Computed values

Calculations on a (110)-oriented slab of Pt2Ag3 (thickness ≈ 9 Å, indexed as {210} in the underlying cubic cell, Au substituted for the outermost Ag) with DFT-PBEsol yield a calculated band gap of 0.0 eV. With rev-vdW-DF2, we obtain for an atomically thin sheet of monoclinic HfSSe (#15) (N = 2 layers) a calculated lowest direct bandgap of 0.730 eV. Calculations on the Zr_{Zn} defect in pyrite-type zinc peroxide (1-in-16 replacement) with r²SCAN+D3(BJ)-ATM yield a net spin magnetic moment per cell of 2 μB and a maximum atom-resolved spin moment of 0.178 μB. Calculations on Y substituting for La (site 2 of 2) in La6P5S (C2/m) (1 in 18) with HISS yield a DOS within ~0.4 eV of EF of 0.162 states/eV per atom. When CdSeO4 (phase not stated) is measured, the formation enthalpy is -151.3 kcal/mol (298 K). With DFT-r2SCAN, we obtain for orthorhombic cadmium selenate (CdSeO4) (#31) a heat of formation of -1.0 eV per atom. With optB86b-vdW, we obtain for the Sn_{Al} defect (site 6 of 7) in monoclinic Al7P5As2 (#8) (1-in-21 replacement) (remark: doubtful: it includes the strain energy of another functional's geometry) an energy of substitution of 2.0 eV. With HSE12s, we obtain for trigonal SrCaAu2Sn2 (#164) a DOS within ~0.2 eV of EF of 0.248 states/eV per atom. With DFT-HSE06, we obtain for trigonal SrNiTeO6(11-20) (#149) (10.0 Å thin film) (remark: doubtful: the cells may be in different spin or electronic states, so their differences needn't come from the stated change) a valence band maximum below the vacuum level of 7.4 eV. Calculations on the neutral V_{Pd} defect (site 3 of 5) in tetragonal ZrPd14Bi (#123) (32 atoms per supercell, pure elements as reference) with DFT-PBEsol yield a formation energy of 1.8 eV. Calculations on hexagonal TiNbMo2N4(11-20) (#187) (7.1 Å thin film) with r²SCAN+SOC yield a calculated band gap of 0.0 eV. With HSE06@PBE, we obtain for corundum-type gallium oxide(0001) (4.5 Å thin film) a valence band maximum below the vacuum level of 7.3 eV. Calculations on cubic Fe12PtPd3 (#229) with OFR2 yield a DOS within ~0.4 eV of EF of 1.000 states/eV per atom, a spin polarization near EF of -61.84 % and a maximum atom-resolved spin moment of 2.747 μB. Calculations on the Re_{V} defect in D022 vanadium trialuminide (1-in-9 replacement) with r²SCAN+SOC yield a DOS within ~0.4 eV of EF of 0.288 states/eV per atom. With BEEF-vdW, we obtain for the neutral Zn_{Pt} defect (7-fold site) in triclinic Ba3Pt4Zn7 (#2) (28 atoms per supercell, pure elements as reference) (remark: doubtful: it includes the strain energy of another functional's geometry) a formation energy of 1.4 eV. With GAM, we obtain for the neutral Mo_{i} defect in hexagonal K2Mo3As3 (#187) (32-site supercell) a DOS within ~0.4 eV of EF of 0.481 states/eV per atom. Calculations on hexagonal WCr2(10-10) (#194) (8.2 Å thin film) with DFT-r2SCAN yield a WF of 4.5 eV.